First-principles data

We ran DFT (PBEsol) on rhombohedral ZnSnO<sub>3</sub> [R32] (P = 10 GPa) and found that its cell volume per atom is 10.9 Å^3/atom.
When rhombohedral Ni<sub>3</sub>ISn<sub>2</sub>N [R3m] (uniaxial strain ∥ [1-100]: -1.5%) is calculated with DFT (PBEsol), the electronic density of states near the Fermi level (within about 0.2 eV) is 0.467 states/eV per atom, the elastic strain energy is 0.596 meV per atom and the uniaxial stress σ (positive in tension) is -0.747 GPa.
We ran SevenNet-l3i5 (machine-learned potential) on tetragonal Co<sub>2</sub>CuAl<sub>2</sub> [I4/mmm] and found that its formation energy is -0.34 eV atom⁻¹.
We ran rev-vdW-DF2 on trigonal Ge<sub>2</sub>SbScTe<sub>5</sub> [P3m1] and found that its orientationally averaged effective hole mass (harmonic average) is 0.122 mₑ.